First-principles data

non-crystalline In–Ga–Zn oxide with [In]:[Ga]:[Zn] = 1:4:1, O atom (bonded to 3 Ga and 1 Zn; 2.67 Å from the defect) at interstitial H (charge +1; as a hydroxyl; nearest metals Ga at 2.3 Å, Zn at 2.5 Å, Ga at 2.5 Å, Ga at 2.5 Å and Zn at 2.8 Å) by HSE06 on r²SCAN geometries (remark: such values missed their lab check; a learned potential made the glass) => ¹⁷O C_Q 2.20 MHz